- Ta₂Sn [#139], (100) slab, 8.8 Å slab: HSE06 calculated band gap 0.0 eV